Simulation summary

Compound & Method & Remark & Migration energy of the substitutional silver–copper vacancy complex [eV] \\
\hline
Ag diffusion in bulk Cu & PBEsol & the same calculation in r2SCAN missed its lab check & 0.81 \\